reaction Ru(EtCp)(dmpd)* → Ru(cyclo[C(CHCH3)CHCHCHCH])(dmpd)* + H* on Ru(0001) precovered with 7.5 NH per nm², 1.59 nm² cell, dmpd: 2,4-dimethylpentadienyl | harmonic transition-state theory on r²SCAN+rVV10//rev-vdW-DF2 (remark: the same calculation in rev-vdW-DF2 missed its lab check on clean surfaces' barriers; any barrier to entering the layer is left out; may be too fast, as any rise to the separated fragments isn't counted) | common logarithm of the reaction probability per surface collision from the gas phase at 300 °C, layer blocking not included: -1.8
MoO₂Br₂* → MoO₂Br* + Br* on Mo(110) precovered with 7.1 NH/nm², 1.12 nm² cell | harmonic transition-state theory on optB88-vdW//rev-vdW-DF2 (remark: the same calculation in rev-vdW-DF2 missed its lab check on clean surfaces' barriers; the layer has a lower arrangement that the search missed; the layer rearranges into a higher form than its reference, and a lower one may exist; the search may have missed a lower arrangement of the layer; may be too fast, as any rise to the separated fragments isn't counted) | common logarithm of the reaction probability per surface collision from the gas phase at 300 °C, layer blocking not included: 0.0
the reaction HCOOH* → HCOO* + H* on Rh(111) precovered with 6.0 CO per nm², 1.01 nm² cell | harmonic transition-state theory on r²SCAN+rVV10//rev-vdW-DF2 (remark: the same calculation in rev-vdW-DF2 missed its lab check on clean surfaces' barriers; any barrier to entering the layer is left out; the slab's lower magnetic state isn't used) | common logarithm of the reaction probability per surface collision from the gas phase at 300 °C, layer blocking not included: 0.0